Computed values

With PBEsol+D3, we obtain for a (0 0 1) slab of tetragonal gamma-LiAlO₂ (14.1 Å thick film) a calculated band gap Eg of 3.9 eV.

Calculations on a (1 1 0) slab of B2 CoFe (Pm-3m, no. 221) (11.9 Å thick film) with GGA-PBE yield a DOS within ~0.2 eV of EF of 0.665 states/eV per atom, a near-EF spin polarization of -53.78 % and a maximum site-projected spin moment of 2.836 μB.